Calculated properties

amorphous InGaZnO4 of low density (4.75 g/cm³), O atom (bonded to 2 In and 2 Zn; 3.39 Å from the defect) at an O vacancy (charge 0; the missing O was bonded to 3 In; nearest metals In at 1.8 Å, In at 1.9 Å, In at 2.3 Å, Ga at 3.2 Å and Zn at 3.6 Å)
functional: r²SCAN
remark: not checked against measurements; a learned potential made the glass; with the core hole its sign may differ
initial-state O 1s binding-energy shift (relative to its element's mean in the defect-free film): -0.18 eV
initial-state O 1s binding-energy shift (relative to the same atom without the defect): -0.06 eV